Calculated properties

perovskite CaTiO3 with 2 Na substituting for Ca and 1 O vacancy per 8 formula units, lowest arrangement found, stress-free, space group P1, pseudocubic axes a ≤ b ≤ c, single domain at 0 K and fixed strain by r²SCAN+rVV10 with PBEsol's Born charges and ε∞ (remark: this method missed its lab check; the perovskite cell's tilts and polarity may come from its cation order; seems to include a switch that may be irreversible; the cell is polar, so this may be a frozen ferroelectric's response; its force constants are noisier than usual; r2SCAN+rVV10 overestimates undoped CaTiO3's permittivity) → dielectric polarization induced by a c-axis bias of 1 MV/cm of the softer polarity 17.21 μC/cm2, dielectric energy storage density at 1 MV/cm along the more polarizable of the +c and −c directions 3.99 J/cm³
perovskite SrTiO3 with 2 Na substituting for Sr and 1 O vacancy per 8 formula units, lowest arrangement found, stress-free, space group P1, pseudocubic axes a ≤ b ≤ c, single domain at 0 K and fixed strain by r²SCAN+rVV10 with PBEsol's Born charges and ε∞ (remark: this method missed its lab check; seems to include a switch that may be irreversible; the cell is polar, so this may be a frozen ferroelectric's response; its symmetry isn't settled; its force constants are noisier than usual; omits the quantum motion that keeps real SrTiO3 non-polar) → field-induced polarization along a at 1 MV/cm (softer sense) 18.76 μC/cm2, energy-storage density W at E = 1 MV/cm (E ∥ a, softer sense) 5.56 J/cm³